Simulation summary

formula & space group & system & functional & remark & ΔE_rxn per atom removed (overall reaction) [eV] \\
\hline
F-terminated m-HfO2(-111) (18.3 F nm⁻²) & - & reaction Hf* + 4 F* + 2 NMe3(g) → Hf vacancy + HfF4(NMe3)2(g) at a top Hf atom (originally bonded to 6 F; already out on the surface, 6.3 Å from its lattice site), rebuilt surface structure, A_cell = 1.31 nm² & RPBE//r²SCAN+rVV10 & not checked against measurements; the surface has many rebuilt forms, and lower ones may exist; the surface is metastable, as it has a lower form & 0.05 \\
solid LaCl3 & P63/m & etch reaction LaCl3(s) + iPrOH(g) → LaCl2(OiPr)(g) + HCl(g) & ωB97M-V//r²SCAN+rVV10 & only r2SCAN+rVV10 has a lab check's verdict & 4.19 \\
HfF4(100) carrying one additional HfF4 formula unit & - & reaction Hf* + 4 F* + 2 HNMe2(g) → HfF2(NMe2)2(g) + 2 HF(g) at the added Hf atom (originally bonded to 6 F), surface unit cell of 1.52 nm² & ωB97M-V//r²SCAN+rVV10 & r2SCAN+rVV10 missed its lab check on which materials etch & 4.41 \\
SnF4(001) facet & - & reaction Sn* + 4 F* + 4 HCOOH(g) → Sn vacancy + Sn(HCOO)4(g) + 4 HF(g) at a top Sn atom (originally bonded to 6 F), surface unit cell of 1.65 nm² & rev-vdW-DF2//r²SCAN+rVV10 & r2SCAN+rVV10 missed its lab check on which materials etch & 2.90 \\